Compound & System & Functional & Remark & Result \\
\hline
Ruddlesden-Popper Sr2TiO4 with 4 Pb for Sr in 4 formula units & lowest arrangement found, stress-free, space group P21/m & PBEsol & not checked against measurements & lowest Γ-point optical phonon frequency (28-atom cell, no LO-TO splitting) 58 cm⁻¹; highest optical phonon frequency at q = 0 (28-atom cell, no non-analytical correction) 791 cm⁻¹ \\
rutile TiO2 with 1 Be substituting for Ti and 1 Be interstitial per 16 formula units & lowest arrangement found, stress-free, space group C2/m & PBEsol & not checked against measurements; the rutile cell is partly reconstructed; the rutile cell can't hold a distortion that may lower it & lowest Γ-point optical phonon frequency (49-atom cell, no LO-TO splitting) 66 cm⁻¹; highest optical phonon frequency at q = 0 (49-atom cell, no non-analytical correction) 839 cm⁻¹ \\